DFT results

## N substituting for O, with F added, near the a-Al$_2$O$_3$/a-InGaZnO$_4$ interface, a-InGaZnO$_4$ side of interface 1, d = 0.2 Å
HISS results
remark: one site in one model; not checked against measurements
binding energy (positive if bound) relative to a free F atom (charge 0 before and after): 2.70 eV
binding energy (positive if bound) relative to a free F atom (charge -1 before and after): 2.44 eV
binding energy (positive if bound) relative to a free F atom (Fermi level at the CBM of amorphous InGaZnO4): 2.94 eV